Calculated properties

Task: estimate the r2SCAN ΔSCF on r2SCAN+rVV10 geometries result for a surface Pt atom (bonded to 9 Pt, and to C of the adsorbate; 0.1 Å above the adsorbate-free surface's top heavy atom; one of 5 alike) beside the adsorbed product of the step W(CO)5* → W(CO)4* + CO* (earlier: W(CO)6 dissociates at its bond to CO) on clean Pt(111) (adsorbed at an areal density of 0.94/nm²) (remark: its lab check passed, but had no case like this; the program warned about the relaxation's electronic state; the product may have lower forms).
Answer: core-level Pt 4f7/2 binding energy (from the Fermi level, calibrated to one measured line) 71.21 eV, core-level Pt 4f7/2 binding-energy shift (relative to the substrate's own line) 0.14 eV, initial-state part of the Pt 4f7/2 shift (relative to the substrate's own line) -0.20 eV and final-state (screening) part of the Pt 4f7/2 shift (relative to the substrate's own line) 0.34 eV